First-principles data

[PET-OMAD-S (machine-learned potential)] beta-MoSi2(0001) surface [P6_222], 11.0-Å-thick slab: surface energy γ = 1.89 J m⁻²
[PBE+D3(BJ)] zinc-blende GaBi [F-43m], (110) surface, 4.6 Å film (remark: doubtful: it includes the strain energy of another functional's geometry): surface energy γ = 0.44 J m⁻²